{"formula": "Hf₂ZrTi₃Ge₂Si", "sg": "No. 38", "xc": "r2SCAN", "computed bandgap [eV]": 0.00}
{"formula": "ordered Hf₀.₇₅Ti₀.₂₅S₁.₂₅Se₀.₇₅", "sg": "No. 156", "xc": "HSE06+D3(BJ)", "computed bandgap [eV]": 0.44}
{"formula": "Pt2PbSi2", "sg": "P63/mmc", "xc": "HSE03+SOC", "computed bandgap [eV]": 0.00}
{"formula": "CoPtF₆", "sg": "No. 163", "xc": "r2SCAN", "remark": "doubtful", "computed bandgap [eV]": 1.18}
{"formula": "Ca2Ta2O7", "sg": "Fd-3m", "case": "+1% uniaxial strain along [110]", "xc": "LDA", "computed bandgap [eV]": 2.42}
{"formula": "Tl₂SeCl₄Br₂", "sg": "No. 139", "case": "-1.5% biaxial strain parallel to (001)", "xc": "DSH", "computed bandgap [eV]": 3.58}
{"formula": "cubic antiperovskite Ba₃SnO", "case": "uniaxial strain ∥ [001]: +3%", "xc": "LDA", "computed bandgap [eV]": 0.00}
{"formula": "TiNi₃Si₂", "sg": "No. 12", "xc": "HISS", "computed bandgap [eV]": 0.00}
{"formula": "CdSe", "sg": "Fm-3m", "case": "+1.8% shear strain between [110] and [001]", "xc": "HSE06", "remark": "doubtful", "computed bandgap [eV]": 0.35, "measured": "CdSe (phase not stated): band gap 1.7 eV (n-type electrode)"}
{"formula": "ordered In₀.₅Al₀.₅Te", "sg": "No. 122", "xc": "evGW0@r2SCAN", "computed bandgap [eV]": 2.06}
{"formula": "Mg₂CuO₂Cl₂", "sg": "No. 139", "xc": "r2SCAN", "computed bandgap [eV]": 0.00}
{"formula": "RuCo₂NiSi₂", "sg": "No. 156", "xc": "HSE03", "computed bandgap [eV]": 0.00}
{"formula": "ScAgOSe", "sg": "No. 129", "xc": "r2SCAN", "computed bandgap [eV]": 1.47}
{"formula": "PbSnHgSe₃", "sg": "No. 11", "xc": "PBE0", "computed bandgap [eV]": 1.64}
{"formula": "Ni4In3Sn3", "sg": "P2/c", "xc": "HISS", "computed bandgap [eV]": 0.00}
{"formula": "RuIrO₄", "sg": "No. 65", "case": "uniaxial strain ∥ [010]: +2%", "xc": "PBEsol", "computed bandgap [eV]": 0.00}
{"formula": "TaTiP", "sg": "No. 62", "xc": "WC", "computed bandgap [eV]": 0.00}
{"formula": "C₁₀H₉N₃", "sg": "No. 2", "case": "pressurized to 1.5 GPa", "xc": "DD-RSH-CAM", "computed bandgap [eV]": 4.91}
{"formula": "CuBiTe", "sg": "No. 15", "case": "with the lattice vectors of AuBiTe", "xc": "HSE12", "computed bandgap [eV]": 0.33}
{"formula": "TiAu₄", "sg": "No. 87", "case": "+3% strain along [110], no Poisson relaxation", "xc": "r2SCAN", "computed bandgap [eV]": 0.00}
{"formula": "Cs₂TeCl₄Br₂", "sg": "No. 139", "xc": "HSE06", "computed bandgap [eV]": 3.10}
{"formula": "MnAl12", "sg": "Im-3", "case": "+0.75% biaxial strain in the (001) plane", "xc": "LAK", "computed bandgap [eV]": 0.00}
{"formula": "Al4GaN4As", "sg": "I-4m2", "case": "+3% uniaxial strain along [001]", "xc": "HSE06", "computed bandgap [eV]": 0.00}
{"formula": "Cd₅Mg₂Te₇", "sg": "No. 160", "xc": "HSE06", "computed bandgap [eV]": 1.86}